formula; symmetry; theory; B0 [GPa]
Zn2Hg3SeTe4; Imm2; Stillinger-Weber (force field); 48